- Al3Rh2Mn (space group P4/mmm), +3% (110) biaxial strain, out-of-plane dimension fixed: MS1 density of states within about 0.2 eV of the Fermi level 0.322 states/eV per atom, spin polarisation near the Fermi level 13.12 %, largest spin moment on one atom 2.356 μB, energy relative to the unstrained cell 21.74 meV/atom, mean in-plane stress, positive in tension 8.950 GPa
- TiSnGe2Te2 (space group P4mm), +2.4% strain along [001], no Poisson relaxation: WC density of states within about 0.2 eV of the Fermi level 0.457 states/eV per atom
- In2LiPd (space group Fm-3m): HSE06 density of states within about 0.2 eV of the Fermi level 0.211 states/eV per atom, mean Fermi velocity 12.87 10⁵ m/s
- Au2MoTa (space group Cmmm), lattice parameters set to TaMoIr2 values: optB88-vdW density of states within about 0.2 eV of the Fermi level 0.909 states/eV per atom, mean Fermi velocity 3.722 10⁵ m/s